With PET-OMat-S (machine-learned potential), we obtain for La3Cr2N6(101) (space group I4/mmm) (11.2 Å thin film) a surface energy σ of 0.92 J/m^2. With SevenNet-0 (machine-learned potential), we obtain for RbMgMnCl6 (space group C2) (remark: doubtful) an E_f of -1.61 eV atom⁻¹. Calculations on a sheet of SbSeCl (space group R-3m) (number of layers: 1) with PBEsol+D3(BJ) yield a hole effective mass (harmonic mean over directions) of 0.917 mₑ. With rSCAN, we obtain for Ag2AuVSe4 (space group P-42m) an atomic volume of 28.7 Å³ per atom. Calculations on a neutral Ca-on-Sb antisite in CaSb (space group P63/mmc) (32-atom cell, Sb-rich) with PET-OMat-S+D3(BJ) (machine-learned potential) yield a formation energy of 2.97 eV. Calculations on a platinum dopant on a boron site in zinc-blende boron phosphide (on 1 of 27 sublattice sites) with HSE06 yield a calculated ε(lowest unoccupied) − ε(highest occupied) of 0.000 eV. With PET-MAD-S 1.6 (machine-learned potential), we obtain for the (11-20) surface of AgCl (space group R3m) (6.3 Å film) (remark: doubtful: the cells may differ in a second way, such as a distortion that only some of them made, so their differences needn't come from the stated change) a surface energy σ of 0.10 J/m^2. With r²SCAN, we obtain for BaPdS2 (space group Cmcm) a unit-cell edge length a of 6.825 Å, a lattice parameter b of 10.71 Å, a c-axis lattice parameter of 5.653 Å, a ρ_calc of 4.949 g cm⁻³, an avg. NN distance rNN of 2.569 Å and a mean nearest-neighbour (NN) distance of sulfur for a coordination number of 2 of 2.371 Å. With GGA-PBEsol, we obtain for a scandium dopant on a titanium site in TiMo4 (space group R-3m) (on 1 of 7 sublattice sites) a substitutional energy of 0.87 eV. Calculations on SrCaAg (space group P-1) with vdW-DF-cx yield a calculated band gap of 0.00 eV. Calculations on La2Au4Ag3 (space group Fmmm) with r2SCAN+SOC yield a calculated band gap of 0.00 eV. Calculations on an arsenic dopant on a selenium site (site 3 of 4) in Ti2WMoSe8 (space group Imm2) (on 1 of 16 sublattice sites) with r²SCAN yield an average DOS within approximately ±0.4 eV of the Fermi level of 0.242 states/eV per atom.